{"compound": "Hf2Si", "space_group": "I4/mcm", "system": "randomly placed Hf vacancies, 6.2 per 100 lattice sites, or 9% of the Hf sites", "method": "DFT-PBEsol", "remark": "not fully relaxed", "typical Si–Si nearest-neighbor distance [angstrom]": 2.55, "typical distance d(Si–Hf) to the closest Hf atom [angstrom]": 2.72, "typical Hf–Hf nearest-neighbor distance [angstrom]": 2.91}